Within MACE-MPA-0 (machine-learned potential), AuCuGa2O4 in P-6m2 (at 8 GPa) (remark: without LO-TO splitting) is found to have a maximum zone-center phonon frequency (no LO-TO splitting) of 682 cm^-1.

AgGa3As2Se2 in P-4m2, tetragonal was studied in PET-OMAD-S (machine-learned potential) (remark: without LO-TO splitting), where its maximum zone-center phonon frequency (no LO-TO splitting) equals 266 cm^-1.